## SnTiSe<sub>2</sub>S<sub>2</sub> (space group Cm, #8), 1/1 superlattice
HSE06+D3(BJ) results
remark: doubtful: it includes the strain energy of another functional's geometry
formation energy: -0.88 eV per atom

## CsCl-type RuV
DFT (PBEsol) results
formation energy: -0.22 eV per atom